formula & space group & case & functional & ionization potential [eV] \\
\hline
cubic diamond (carbon) & - & (111)-oriented surface, d$_{slab}$ = 4.1 Å, hydrogen termination & PBEsol & 4.07 \\
Si$_3$Ge$_2$Sn & P3m1 & (11$\bar{2}$0)-oriented surface, d$_{slab}$ = 8.1 Å, hydrogen termination & PBE & 4.58 \\
silver monoiodide-IV & - & nanosheet, number of layers: 2 & PBE+D4 & 5.49 \\
wurtzite magnesium telluride & - & (10$\bar{1}$0)-oriented surface, 16.0-Å-thick slab & r2SCAN+D4 & 6.11 \\